Calculated properties

compound	space group	system	functional	remark	magnetic moment [μB/atom]	measured
IrMoO4	Cmmm, orthorhombic	at 10 GPa	DFT-LDA	not the ground state	0.0	-
CrMnB8	C2/m	+2.4% uniaxial strain along [100]	DFT (PBE)	-	0.1	-
LiMnPO4	Pnma, orthorhombic	-	SCAN	not the ground state	0.7	-
SrFe2ZrO6	P4/mmm, tetragonal	at 12 GPa	PW91+U	-	0.8	-
Mn2AlB2 MAB phase	Cmmm, orthorhombic	-2.4% uniaxial strain along [100], other dimensions held	DFT (PBE)	-	0.2	-
CeLaCo2Si2	P4mm, tetragonal	-	DFT (PBEsol)	-	0.2	-
V3Sb2Se3	P-62m, hexagonal	on the lattice of V3As2Se3	DFT (PBEsol)	-	0.4	-
H12CuPbN2O6	P-1, triclinic	-	r²SCAN+D3(BJ)	-	0.0	-
Pb2NiNb2O8	P21/m, monoclinic	-	PBE+U	-	0.2	-
Gd2O2Se	I4/mmm, tetragonal	-	WC	-	2.8	-
VIn3O6	R3, rhombohedral	-	DFT (PBEsol)	-	0.2	-
BaCoF4	Cmc21, orthorhombic	-	DFT-LDA	-	0.5	-
MnCoNi6	P4/mmm	-1.6% biaxial strain in the (001) plane	DFT-LDA	-	1.0	-
LiNiO2	R-3m, rhombohedral	at 10 GPa	r2SCAN meta-GGA	-	0.2	-
CrSe2	-	2D sheet, +1% uniaxial strain in its plane, at right angles to a shortest lattice vector	r2SCAN meta-GGA	-	0.8	-
MnSO4	Cmcm	+0.75% biaxial strain in the (100) plane	DFT-LDA	-	0.8	-
AgVGe2O6	C2/c	-	PBE+U	-	0.2	-
Mn3Co2O5	R-3m, rhombohedral	-2.25% biaxial strain in the (11-20) plane	DFT (PBE)	-	1.8	-
MnCl2	C2/m, monoclinic	+3% shear strain between [010] and [100]	DFT-LDA	-	0.0	-
Mn2PBr	Cm	-1% uniaxial strain along [100]	HSEsol	-	0.0	-
VSnAs2Cl2	P2/m, monoclinic	at 2 GPa	HSEsol	-	0.2	-
ThCr2Si2-type LaCo2P2	I4/mmm	spins ferromagnetic	AM05	-	0.1	LaCo2P2 (I4/mmm): saturation moment per atom 0.16 μB
Gd2Ir2O5S2	I4/mmm	-	PBE+U	-	1.4	-
KTiHf2O6	Fm-3m, cubic	-	DFT (PBEsol)	-	0.1	-